Simulation summary

formula  space group  theory  volume [Å3/atom]
BaNiZnGe$_{2}$  F222, No. 22  DFT (LDA)  19.1
Ti$_{6}$Pb$_{2}$O  P$\bar{3}$m1, No. 164  MACE-MPA-0 (machine-learned potential)  16.7
CaCoF4  I41/a  DFT-PBEsol  12.5
TiCuAl2  R-3m  PET-OMAD-S (machine-learned potential)  14.9
Zr3HfTi2Ge2P  Amm2  PET-OMAD-S (machine-learned potential)  17.7
KSn2Se4  Cm  DFT-PBEsol  32.1
Ir$_{6}$Al$_{2}$B  Fm$\bar{3}$m, No. 225  DFT-PBEsol  13.4
Rb2Al2Se3S  P1  DFT-PBEsol  30.2
CaMgF$_{4}$  I4$_{1}$md, No. 109  PBE0  13.4
InAl$_{2}$P$_{3}$  Cc, No. 9  DFT-r2SCAN  22.1
Tl$_{4}$InBr$_{5}$  I4/m, No. 87  DFT-HSE06  38.4
Ba$_{2}$UMnO$_{6}$  Fm$\bar{3}$m, No. 225  PET-OMat-S (machine-learned potential)  15.7